DFT results

1. ordered Zr0.25Ti1.75C (space group No. 6), neutral V_C (site 1 of 3), 36 atoms per supercell: HISS electronic density of states near the Fermi level (within about 0.4 eV) 0.494 states/eV per atom
2. NbRuCoAg intermetallic (space group No. 47), Pt_Ru, doped with 25% platinum: WC electronic density of states near the Fermi level (within about 0.4 eV) 0.726 states/eV per atom, cell spin magnetic moment 0.840 Bohr magnetons, largest atomic spin magnetic moment 0.262 Bohr magnetons
3. VNi6Si (vanadium nickel silicide) (space group No. 123): WC (remark: doubtful: the average over energy may be far from the value at the Fermi level itself, and can even change the other way) electronic density of states near the Fermi level (within about 0.4 eV) 0.851 states/eV per atom
4. Li6Zn5Sn intermetallic (space group No. 71): AM05 (remark: doubtful: it relaxed to a cell whose proportions differ from the given one's by over 8%) electronic density of states near the Fermi level (within about 0.4 eV) 0.264 states/eV per atom
5. W2AgCuAl8 (space group P312), Ta substituting for W (next to 9 Al and 3 Cu), 1 in 6: WC electronic density of states near the Fermi level (within about 0.4 eV) 0.517 states/eV per atom
6. RuCuAl3 intermetallic (space group No. 107), neutral V_Cu, 25 atoms per supercell: MS-B86bl electronic density of states near the Fermi level (within about 0.4 eV) 0.234 states/eV per atom
7. BaAu2GaAl intermetallic (space group No. 67), Cd_Au (4-fold site), substitution level 1/12: HSEsol electronic density of states near the Fermi level (within about 0.4 eV) 0.439 states/eV per atom
8. BaRhCu2 intermetallic (space group No. 160): HSE06 electronic density of states near the Fermi level (within about 0.4 eV) 0.390 states/eV per atom